When the reaction MoHCp(CO)3(g) + 3/4 CH3OH(g) → Mo(s) + CpH(g) + 3/8 CH2CHCCH(g) + 3/2 CO2(g) + 3/4 HCHO(g) is calculated with CCSD(T) with measured sublimation enthalpies, the reaction enthalpy at 298 K is 0.62 eV.
When the reaction NbBr<sub>5</sub>(g) + 13/8 Si<sub>2</sub>H<sub>6</sub>(g) → NbSi<sub>2</sub>(s) + 5/4 SiBr<sub>4</sub>(g) + 39/8 H<sub>2</sub>(g) is calculated with ωB97M(2) with measured sublimation enthalpies and rev-vdW-DF2's formation energy of the solid (remark: the same calculation in ωB97M-V missed its lab check), the reaction enthalpy at 298 K is -3.25 eV.
We ran CCSD(T) with measured sublimation enthalpies and rev-vdW-DF2's formation energy of the solid on the reaction MoOCl4(g) + 5/2 Si2H6(g) → MoSi2(s) + 2 SiCl2(g) + SiO(g) + 15/2 H2(g) and found that its reaction enthalpy at 298 K is -2.07 eV.
When the reaction Ir(MeCp)(chd)(g) + 9/4 CH3OH(g) → Ir(s) + 6 C2H4(g) + 9/4 CO(g) (chd: 1,3-cyclohexadiene) is calculated with ωB97M(2) with measured sublimation enthalpies (remark: the same calculation in ωB97M-V missed its lab check), the reaction enthalpy at 298 K is 4.06 eV.
We ran ωB97M(2) with measured sublimation enthalpies and rev-vdW-DF2's formation energy of the solid on the reaction WCl<sub>6</sub>(g) + 10 SiH<sub>3</sub>Cl(g) → WSi<sub>2</sub>(s) + 8 SiCl<sub>2</sub>(g) + 15 H<sub>2</sub>(g) (remark: the same calculation in ωB97M-V missed its lab check) and found that its reaction enthalpy at 298 K is 6.10 eV.
When the reaction 1/2 [RhCl(CO)2]2(g) + 1/2 HCOOH(g) → Rh(s) + 1/2 CO2(g) + 2 CO(g) + HCl(g) is calculated with CCSD(T) with measured sublimation enthalpies, the reaction enthalpy at 298 K is 0.80 eV.
We ran ωB97M(2) with measured sublimation enthalpies and rev-vdW-DF2's formation energy of the solid on the reaction 3 Rh(acac)3(g) + 4 SiH3CH3(g) → Rh3Si4(s) + 9 CH3CCH(g) + 35/4 CH2CO(g) + 9/2 CO(g) + 12 H2(g) + 19/4 H2O(g) (acac: acetylacetonate) (remark: the same calculation in ωB97M-V missed its lab check) and found that its reaction enthalpy at 298 K is 27.26 eV.
When the reaction TiBr4(g) + Si2Cl6(g) + 5 H2(g) → TiSi2(s) + 4 HBr(g) + 6 HCl(g) is calculated with ωB97M-V with measured sublimation enthalpies and rev-vdW-DF2's formation energy of the solid (remark: this method missed its lab check), the reaction enthalpy at 298 K is 6.29 eV.
When the reaction Ru(dmbd)(CO)3(g) + 3 [Al(N(CH3)2)3]2(g) → RuAl6(s) + dmbd(g) + 9 HN(CH3)2(g) + 9 CH3NCH2(g) + 3 CO(g) (dmbd: 2,3-dimethylbutadiene) is calculated with ωB97M(2) with measured sublimation enthalpies and rev-vdW-DF2's formation energy of the solid (remark: the same calculation in ωB97M-V missed its lab check), the reaction enthalpy at 298 K is 21.90 eV.
When the reaction RuCp2(g) + 1/3 (CH3)3CNH2(g) → Ru(s) + 2 CpH(g) + 1/3 CH3CCH(g) + 1/3 HCN(g) is calculated with ωB97M(2) with measured sublimation enthalpies (remark: the same calculation in ωB97M-V missed its lab check), the reaction enthalpy at 298 K is 2.44 eV.
We ran CCSD(T) with measured sublimation enthalpies and rev-vdW-DF2's formation energy of the solid on the reaction 2 RuCp2(g) + 3 SiH3CH3(g) → Ru2Si3(s) + 23/2 C2H2(g) + 15/2 H2(g) and found that its reaction enthalpy at 298 K is 20.69 eV.
We ran ωB97M-V with measured sublimation enthalpies and rev-vdW-DF2's formation energy of the solid on the reaction 3 IrCp(CO)2(g) + 5 SiH3N(CH3)2(g) → Ir3Si5(s) + 4 CpH(g) + 5 HCN(g) + 6 CO(g) + 31/2 H2(g) (remark: this method missed its lab check) and found that its reaction enthalpy at 298 K is 8.41 eV.